Calculated properties

Al(C2H5)3 adsorbed on Al/Ni-terminated NiAl(110) precovered with 3.0 Me-amd per nm², 1.64 nm² cell, Me-amd: N,N'-dimethylacetamidinate | rev-vdW-DF2 | net Bader charge on the adsorbate -0.02 e | work function change on adsorption 0.05 eV | highest harmonic wavenumber of the adsorbate 2990 cm-1
amorphous Ga-Zn-O with Ga:Zn = 1:5, O atom (bonded to 1 Ga and 3 Zn; 2.60 Å from the defect) at an O vacancy holding one H (charge +1; as H on metal; the missing O was bonded to 1 Ga and 3 Zn; nearest metals Zn at 1.9 Å, Ga at 2.0 Å, Zn at 2.0 Å, Zn at 2.4 Å and Zn at 3.1 Å) | r2SCAN (remark: such values missed their lab check; a learned potential made the glass) | quadrupole coupling C_Q of ¹⁷O 3.38 MHz | field-gradient asymmetry η 0.23
initially unpassivated niobium (110) surface with iodine adsorbed to an areal density of 13.0 atoms/nm², removal of one surface atom as NbI3(g), 0.92 nm² surface cell | rev-vdW-DF2//r2SCAN+rVV10 (remark: not checked against measurements; a rebuilt layer, which a real surface needn't reach; an upper bound) | removal energy (at the easiest site found, with any ligands taken from the surface) 2.69 eV
hydroxylated hexagonal La2O3(0001), with 10.0 OH per nm², band of the O-H stretch of OH bonded to three La (one mode per cell) at the reacting site after the step O-H* + HfCl4 → O-HfCl3* + HCl, 1.2 nm² cell | PBEsol (remark: not checked against measurements; one of several forms of this termination; the product may have lower forms) | infrared intensity (per cell, field normal to the surface) 19 km/mol
reactant complex of the gas-phase abstraction Sc(Me-amd)3 + H → Sc(CH3NC(CH3)NCH2)(Me-amd)2 + H2, doublet; Me-amd: N,N'-dimethylacetamidinate | ωB97X-D3(BJ) | C-H distance (bond that the reaction breaks) 1.11 Å | C-H Mayer bond order (bond that the reaction breaks) 0.93 | H-H distance (bond that the reaction forms) 2.79 Å | H-H Mayer bond order (bond that the reaction forms) 0.00
one additional N atom incorporated in an amorphous Ru80P20 matrix, not ZPE-corrected, lowest-energy site of one cell, surrounding Ru atoms at 1.94, 1.97, 2.00 and 2.02 Å | PBEsol on rescaled r2SCAN geometries (remark: not checked against measurements; a learned potential made the glass) | solution energy at the most stable site (per atom, from N2 gas) 0.09 eV
gaseous Mg(NH2)(OtBu), name: amido(tert-butoxo)magnesium | binary-encounter-Bethe (BEB) theory on G0W0 levels//ωB97X-D3(BJ) (remark: not checked against measurements) | electron-impact ionization rate coefficient (Maxwellian electrons, kT = 2 eV) 5.8e-16 m³/s | electron-impact ionization rate coefficient (Maxwellian electrons, kT = 3 eV) 4.4e-15 m³/s | electron-impact ionization rate coefficient (Maxwellian electrons, kT = 5 eV) 2.8e-14 m³/s | electron-impact ionization rate coefficient (Maxwellian electrons, kT = 10 eV) 1.4e-13 m³/s
a-HfO2/a-SiO2 MIM structure (TiN(001) electrodes, added O dose of 1.7 × 10¹⁴ atoms/cm²), Ti atom (bonded to 6 N at 2.05 to 2.13 Å; 3.1 Å from the defect's centre; 2.1 Å into the electrode from the electrode's outer plane against the amorphous HfO2) at interstitial H (1.0 Å outside the electrode's outer plane against the amorphous HfO2) in a stack | PBEsol ΔSCF on r2SCAN geometries (remark: atoms' shifts narrowly missed their lab check; one small model of the interface; the stack has a lower, rebuilt form) | core-level Ti 2p3/2 binding energy (from the Fermi level, calibrated to one measured line) 455.67 eV | core-level Ti 2p binding-energy shift (relative to the mean line inside the electrode without the defect) 0.10 eV | initial-state part of the Ti 2p shift (relative to the mean line inside the electrode without the defect) 0.16 eV | final-state (screening) part of the Ti 2p shift (relative to the mean line inside the electrode without the defect) -0.06 eV
CoCp2 adsorbed on fluorinated rutile SnO2(110), with 4.7 terminal F and 4.7 bridging F per nm², molecular adsorbate, areal density 0.78 nm⁻² | rev-vdW-DF2//r2SCAN+rVV10 (remark: not checked against measurements; a self-trapped state could be lower; the gap nearly closes, so it's sensitive to the cell and method; depends on the slab's thickness) | adsorption energy (negative if bound) -3.55 eV
amorphous Hf2Si2O5N2 network, reaction Si-N + H2 → Si-H + H-N of one molecule with one Si-N bond, for a single 1.71 Å bond selected for its low transition-state energy, attacked Si coordinated by 2 O and 2 N, leaving N by 1 Si and 3 Hf at 84°, 123° and 134° to that bond | r2SCAN+rVV10 (remark: this method missed its lab check on reaction energies; a learned potential made the glass; other bonds change too; the search is unsure in glasses with a metal; the attacked bond doesn't fully break) | reaction energy (from the free gas and the empty glass, negative if favourable) 1.08 eV
N GB diffusion in bcc Mo (along the Σ3(111)[1-10] STGB) | RPBE (remark: the same calculation in r2SCAN missed its lab check) | activation energy including any defect formation (along [1-10]) 1.79 eV | activation energy including any defect formation (along [11-2]) 1.81 eV | activation energy in the easiest direction minus the bulk's 1.10 eV | activation energy in the easiest direction minus the bulk's, plus the segregation energy -1.14 eV
one additional Ar atom incorporated in an amorphous Ta2N matrix, in one cell, at the most stable site, with nearby atoms Ta 2.65, Ta 2.84, N 2.88, N 2.89, Ta 2.93, N 3.02, Ta 3.10, Ta 3.13, Ta 3.23 Å away, without zero-point energy | r2SCAN (remark: not checked against measurements; a site's energy may be too low, if the glass itself settled; a most stable site has a host atom moved to another place, and a lower one may have been missed; a learned potential made the glass) | solution energy at the most stable site (per atom, from Ar gas) 2.79 eV